| formula | space group | case | method | E_vac − E_F [eV] |
|---|---|---|---|---|
| Mo5Nb | - | film with its surfaces parallel to the (100) planes, thickness ≈ 8 Å, indexed as {111} in the underlying cubic cell, Ta substituted for the outermost Mo | PBE | 3.75 |
| Ni2GeSi | Pmn21 | (100) surface, 6.7 Å film | PBEsol | 4.72 |
| TaTiN(100) surface | Cmmm, No. 65 | slab thickness = 14.0 Å | PBE | 3.47 |
| CoPd2Ni | Pmmm | (110) surface, 8.5 Å film | LDA | 5.41 |
| Al2NiRu(110) surface | P4/mmm, No. 123 | slab thickness = 6.3 Å | PBEsol | 4.86 |
| MoGe2 | Pnma | (001) surface, 4.3 Å film | PBEsol | 4.12 |
| CaCo2P2 | I4/mmm | (100) surface, 7.6 Å film | r²SCAN | 4.14 |
| FeB-type TiSi(100) surface | Pnma, No. 62 | slab thickness = 16.3 Å | r²SCAN | 2.91 |
| RhRu(001) surface | C2/m, No. 12 | slab thickness = 13.8 Å | PBE | 4.57 |
| Ru3Ni | Pmmm | (110) surface, 4.3 Å film | PBE | 5.20 |
| CoVSi(110) surface | F-43m, No. 216 | slab thickness = 11.5 Å | PBE | 4.42 |
| E-phase NiTiSi(001) surface | - | slab thickness = 7.0 Å | PBEsol | 4.03 |
| Al6MoTi(010) surface | C2/m, No. 12 | slab thickness = 9.5 Å | LDA | 4.49 |
| Ag5Li2(100) surface | C2/m, No. 12 | slab thickness = 9.7 Å | PBE | 3.95 |
| Mo3W2Nb(010) surface | Cmm2, No. 35 | slab thickness = 4.5 Å | r²SCAN | 4.55 |
| MoWO5(010) surface | Amm2, No. 38 | slab thickness = 7.5 Å | r²SCAN | 4.17 |